Simulation summary

When the (110) surface of Ru2PtNiAl4 (P4/mmm) (6.4 Å film) is calculated with r²SCAN+rVV10, the workfunction is 4.92 eV.

When Rh substituting for Ir (site 1 of 3) in MgSc6Ir5 (C2/m) (1 in 10) is calculated with PBEsol, the electronic DOS in a window of about ±0.4 eV centered on the Fermi energy is 0.384 states/eV per atom.

We ran MACE-MPA-0 (machine-learned potential) on Nb3Co (Pm-3n) and found that its shear modulus (VRH average) is 67.81 GPa, its modulus of elasticity (Hill average) is 183.3 GPa, its c11 is 361.7 GPa, its c12 is 128.3 GPa, its c44 is 46.37 GPa and its highest Γ-point phonon frequency of the simulation cell is 288.2 cm-1.

We ran HSE06 on a V_As⁰ center (4-fold site) in barium silver bismuth arsenide Ba2Ag4BiAs3 (P-4m2) (calculated in a cell of 30 atoms) and found that its electronic DOS in a window of about ±0.4 eV centered on the Fermi energy is 0.222 states/eV per atom.

We ran r²SCAN on a (010) slab of HfTiSiGe (P2_1/m) (d_slab = 5.5 Å) and found that its mean nearest-neighbor separation is 2.535 Å, its film thickness t from the outermost nuclear positions is 4.110 Å and its shortest interatomic distance is 2.387 Å.

We ran DD-RSH-CAM on a Si_Bi center in Ca4BiTe2I (I4/mmm) (1-in-4 replacement) and found that its total spin moment per cell is 1 Bohr magnetons and its largest atomic spin magnetic moment is 0.185 Bohr magnetons.

When IrCuO3 (C2/m) is calculated with SevenNet-l3i5 (machine-learned potential) (remark: doubtful: it relaxed to a cell whose proportions differ from the given one's by over 8%), the mean atomic volume is 11.7 Å3/atom.

We ran rev-vdW-DF2 on δ-WN (P-6m2) and found that its electronic DOS in a window of about ±0.4 eV centered on the Fermi energy is 0.527 states/eV per atom.